At the hybrid DFT (HSE06) level, Hg on C's site in C (space group Fd-3m) (charge 0, spin 1, about C2v symmetry, nucleus: C with 4 C at 1.52 to 1.55 Å, 2.28 Å from the atom with the most spin, mean of 6 alike) shows an isotropic HFCC for ¹³C of 16.3 MHz, an axial component b of the carbon-13 hyperfine tensor (A∥ = a + 2b) of 2.26 MHz, a spin-up minus spin-down electron count in the atom's Voronoi cell of 0.034 electrons, a l = 0 projected spin population in the atom's PAW sphere of 0.005 electrons and a PAW-sphere p spin population of the atom of 0.021 electrons.

At the PBEsol on HSE06 geometries level, iridium replacing silicon in 4H-silicon carbide (4H polytype, charge 0, spin 1/2, on the hexagonal site of Si, about Cs symmetry, nucleus: C with 3 Si at 1.84 to 1.86 Å and 1 Ir at 2.05 Å, 2.05 Å from the atom with the most spin) shows an isotropic HFCC for ¹³C of 18.5 MHz, an axial component b of the carbon-13 hyperfine tensor (A∥ = a + 2b) of 10.5 MHz and a spin-up minus spin-down electron count in the atom's Voronoi cell of 0.121 electrons.